| compound | space group | system | functional | remark | average DOS within approximately ±0.2 eV of the Fermi level [states/eV per atom] |
|---|---|---|---|---|---|
| YNi₄GaAl₂(10-10) surface | R-3m | thickness t = 5.8 Å | HSE06 hybrid DFT | - | 0.365 |
| Mg₄GaSn₅(110) surface | P4/mmm | thickness t = 9.4 Å | HISS | doubtful | 0.287 |
| Pd5Ag | Cmmm | (010) surface, 5.9 Å film | r2SCAN meta-GGA | doubtful | 1.415 |
| WPd₂Ag(110) surface | P4/mmm | thickness t = 5.9 Å | HSE12s | - | 0.386 |